DFT results

When a neutral Cd vacancy in zinc-blende CdSe in F-43m (32-atom cell) is calculated with DFT (PBE) (remark: doubtful), the net spin moment of the cell is 0.206 μB and the largest spin moment on one atom is 0.020 μB.
We ran DFT (PBE) on Vac_{N}[0] in GeN4Si2 in I-42d (cell size N_atoms = 28) and found that its net spin moment of the cell is 1 μB and its largest spin moment on one atom is 0.092 μB.
When Sb_{Se} in HgMg2S2Se in P3m1 (substitution level 1/4) is calculated with PBEsol+D3 (remark: doubtful: the moment doesn't fit the electron count, so bands are partly filled on this k-mesh), the net spin moment of the cell is 0.539 μB and the largest spin moment on one atom is 0.096 μB.
When Lu_{Ba} in tetragonal BaO2 (substitution level 1/8) is calculated with r2SCAN meta-GGA, the net spin moment of the cell is 1 μB and the largest spin moment on one atom is 0.522 μB.
We ran DFT (PBEsol) on Hf_{Nb} in K2NbO6Ta in Pm (substitution level 1/4) (remark: doubtful) and found that its net spin moment of the cell is 0.385 μB and its largest spin moment on one atom is 0.033 μB.
We ran vdW-DF-C09 on Hg_{Al} in AlIn2N3 in P3m1 (substitution level 1/4) (remark: doubtful: a missing or small moment may come from starting with too little spin, or none) and found that its net spin moment of the cell is 0.000 μB and its largest spin moment on one atom is 0.000 μB.
We ran DFT-LDA on Sc_{i}[0] in N2ScY in P4/mmm (cell size N_atoms = 32) (remark: doubtful) and found that its net spin moment of the cell is 0.107 μB and its largest spin moment on one atom is 0.004 μB.
When Mg_{Na} (6-fold site) in FeNa2O4 in Cmcm (x_Mg = 8.33%) is calculated with DFT (PBE), the net spin moment of the cell is 11 μB and the largest spin moment on one atom is 1.099 μB.
When Pb substituting for Al in Ba2AlTaO6 in P4/mmm (1 in 4) is calculated with DFT (PBE), the net spin moment of the cell is 0.926 μB and the largest spin moment on one atom is 0.230 μB.
When a neutral Ge vacancy (site 4 of 5) in SiGe5N8 in Pm (28-atom cell) is calculated with r2SCAN meta-GGA, the net spin moment of the cell is 4 μB and the largest spin moment on one atom is 0.665 μB.
We ran DFT (PBE) on F_{i}[0] in alpha-cristobalite O2Si in P41212 (cell size N_atoms = 24) and found that its net spin moment of the cell is 1 μB and its largest spin moment on one atom is 0.176 μB.
When In substituting for Ti (site 2 of 2) in La2Ti2O7 in Cmc21 (1 in 8) is calculated with r2SCAN meta-GGA, the net spin moment of the cell is 1 μB and the largest spin moment on one atom is 0.502 μB.